DFT results

With r²SCAN+SOC + Boltzmann transport with a constant mean free path, we obtain for NaCl-type scandium antimonide (structure optimized with r2SCAN) (remark: not checked against measurements; without dispersion, so weakly bound layers or chains may lie too far apart) a transverse orbital magnetoresistance Δρ/ρ at Bλ = 100 T nm (averaged over three axes) of 1.1 %, a transverse orbital magnetoresistance Δρ/ρ at Bλ = 1000 T nm (averaged over three axes) of 69 %, a longitudinal orbital magnetoresistance Δρ/ρ at Bℓ = 100 T nm, averaged over three axes of 0.060 % and a longitudinal orbital magnetoresistance Δρ/ρ at Bℓ = 1000 T nm, averaged over three axes of 1.5 %. Calculations on the band of the bend of OH bonded to Si (mixed with the Si-O stretch of OH bonded to Si; motion of the slab's own bonds; the 4th highest in wavenumber of 4 such; one mode per cell) at the reacting site after the step O-H* + O-MoCl4* → (O)2MoCl3* + HCl (earlier: MoCl5 binds at O-H and loses Cl as HCl) on a-SiO$_2$ surface at a coverage of 4.1 OH/nm² (lateral cell size 1.5 nm²) with r²SCAN+rVV10 (remark: not checked against measurements; one small patch, and a learned potential made the glass; the product may have lower forms) yield an IR intensity per cell with the field normal to the surface of 1.1 km/mol. With HSE06 ΔSCF on r²SCAN geometries, we obtain for Mg on Ga's site next to interstitial H in β-Ga2O3 (C2/m) (charge 0, on the Ga site with 6 O at 1.94 to 2.07 Å, atom: Mg with 6 O at 1.97 to 2.19 Å, part of the defect) (remark: such values missed their lab check, which had only other elements; the frozen core may make Mg's shifts 10 to 20% too large) a Mg 2p core-level binding energy shift relative to substitutional Mg on the Ga site in charge state -1 of 0.76 eV. Calculations on a carbon–boron defect pair (C$_\text{i}$–B$_\text{C}$) in 4H-silicon carbide (4H polytype, charge 0, spin 1/2, on the quasi-cubic site of C, about Cs symmetry, nucleus: C with 4 Si at 1.85 to 1.89 Å, 2.8 Å from the atom with the most spin, mean of 2 alike) with r²SCAN on HSE06 geometries (remark: this charge is never the stable one; in a test radical the isotropic part was over 25% off the all-electron value) yield a ¹³C isotropic hyperfine parameter a$_{iso}$ of 19.4 MHz and a ¹³C anisotropic hyperfine parameter b (A∥ = a + 2b) of 1.85 MHz. Calculations on a hydrogen–silicon defect pair (H$_\text{i}$–Si$_\text{Hf}$) in HfZrO$_4$ (HZO) (Pc, no. 7) (polar orthorhombic phase, Hf and Zr in alternate (001) planes, charge -1, C1 symmetry, local vibrational mode: the 3rd highest of 6, a bend or wag of H across its bond to Si) with DFT (r2SCAN) yield a vibrational frequency in the harmonic approximation of 950 cm^-1, an ω$_{harm}$ (defect ²⁸Si → ³⁰Si) of 947 cm^-1 and a harmonic wavenumber after ¹⁶O → ¹⁸O isotopic substitution of one oxygen atom 1.64 Å from the defect's silicon of 935 cm^-1. With rev-vdW-DF2 on r²SCAN+rVV10 geometries, we obtain for single Na atom on freestanding 1T-HfS$_2$ monolayer with one S vacancy in the top S layer (remark: the same calculation in r2SCAN+rVV10 missed its lab check; a site away from the opening is lower) an E$_{sheet}$ + E$_{free}$ atom − E$_{sheet}$+atom at the most stable site of 1.89 eV and an energy of the lowest-energy site referenced to the adatom on the pristine sheet of 0.37 eV. With r²SCAN+rVV10, we obtain for wurtzite-structure ZnO with 4.17% of its cation sites occupied by Be (zero pressure, one Zn$_{46}$Be$_2$O$_{48}$ SQS, single-domain state) (remark: not checked against measurements) a C11 of 215 GPa, a C12 of 133 GPa, a C13 of 118 GPa, a C33 of 230 GPa and a C44 of 39 GPa. With DFT (r2SCAN), we obtain for V_O with 2 added H near the m-HfO$_2$(001)/a-SiO$_2$ interface (distance to interface 2 = 0.5 Å, in m-HfO$_2$) (remark: one site in one model; includes a wider rearrangement of the stack; not checked against measurements) a passivation reaction energy (negative if exothermic) exchanging atoms with H2 molecules (Fermi level at mid-gap of monoclinic HfO2) of -1.52 eV. Calculations on the gas-phase reaction GaH2(nPr) → GaH + C3H8 with CCSD(T)//PBE0-D3(BJ) (remark: not checked against measurements) yield a ΔH^‡(298 K), single step of 219.6 kJ mol⁻¹. With B2GP-PLYP-D3(BJ)//ωB97X-D3(BJ), we obtain for the gas-phase dissociative electron attachment e⁻ + CoCp(N2) → CoCp⁻ + N2 (remark: not checked against measurements; a structure keeps a stray imaginary mode) a thermochemical threshold at 0 K of 0.42 eV. With HSE06 on r²SCAN geometries, we obtain for an In atom (bonded to 5 O; 3.66 Å from the defect) at interstitial H (charge -1; as a hydroxyl; nearest metals In at 2.4 Å, Zn at 2.5 Å, Zn at 2.6 Å, Zn at 2.8 Å and Zn at 2.9 Å) in amorphous In-Zn oxide (In:Zn = 1:3) (remark: such values missed their lab check, which had only other elements; a learned potential made the glass; it may ionize in a larger cell; metals trap two of the electrons, and in HSE06 such forms are almost never as stable as charge +1; includes a lasting rearrangement of the glass) a nuclear quadrupole interaction constant C_Q(¹¹⁵In) of 139 MHz. With HISS, we obtain for chlorine substituting for oxygen in amorphous indium gallium oxide with In:Ga = 3:1 (at an O site with original In–O bond lengths of 2.06, 2.07 and 2.10 Å, E$_F$ at the CBM, referenced to ½Cl$_2$ and ½O$_2$) (remark: a learned potential made the glass; not checked against measurements; one site in one model) an E$_{form}$, charge state +1 of 1.77 eV.